Calculated properties

Compound & Space group & Functional & Remark & Formation enthalpy [eV per atom] \\
\hline
NbSi5C6 & P-4m2 & DFT-r2SCAN & - & -0.17 \\
Al$_{4}$N$_{2}$AsSb & Pmm2, no. 25 & DFT-HSE06 & - & -0.48 \\
Y$_{3}$Sc$_{4}$Te & Cmmm, no. 65 & TM & doubtful: it includes the strain energy of another functional's geometry & 0.14 \\
Ag4BaAs2 & R-3m & DFT-r2SCAN & - & -0.41 \\
ordered Sn$_{0.5}$Ge$_{0.125}$Si$_{0.375}$ & Cm, no. 8 & DFT-HSE06 & doubtful: it includes the strain energy of another functional's geometry & 0.14 \\
Rh$_{2}$MgCa$_{2}$ & Immm, no. 71 & BEEF-vdW & - & -0.45 \\
Ruddlesden–Popper Hf$_{2}$Ba$_{3}$S$_{7}$ & I4/mmm, no. 139 & vdW-DF & doubtful: it includes the strain energy of another functional's geometry & -2.28 \\
MoW2Se4Te2 & P3m1 & DFT (LDA) & doubtful: it includes the strain energy of another functional's geometry & -0.45 \\
Pb$_{2}$Cu$_{2}$Dy & I4/mmm, no. 139 & DFT-r2SCAN & doubtful: it includes the strain energy of another functional's geometry & -0.10 \\
Ir$_{3}$Ti$_{4}$ & R$\bar{3}$, no. 148 & DFT-HSE06 & doubtful: it includes the strain energy of another functional's geometry & -0.90 \\
Y4PdPtN4 & Cmmm & DFT-r2SCAN & - & -1.65 \\
In2CoAu3Sn3 & P3m1 & DFT-PBEsol & not the ground state & -0.02 \\
TiCdP$_{2}$O$_{8}$ & C2/m, no. 12 & DFT-PBEsol & - & -2.37 \\
TaK$_{3}$Se$_{4}$ & I$\bar{4}$2m, no. 121 & DFT-HSE06 & - & -1.18 \\
Cu3Fe2Co & Pm & PET-OMat-S (machine-learned potential) & - & 0.15 \\
Ni$_{3}$Co$_{3}$Ir & R3m, no. 160 & SevenNet-0 (machine-learned potential) & - & 0.08 \\